DFT results

Task: estimate the optB88-vdW result for Au8Sb (space group I4/mmm).
Answer: average DOS within approximately ±0.2 eV of the Fermi level 0.327 states/eV per atom

Task: estimate the DFT-r2SCAN result for chlorine on the phosphorus site (Cl_P) in LaRhP (space group I41md) (on 1 of 10 sublattice sites).
Answer: lattice parameter along the a axis 4.134 Å, length of lattice vector c 14.51 Å, mean distance between the dopant and its 3 nearest neighbours 2.616 Å and lattice volume change on a per-atom basis 0.560 %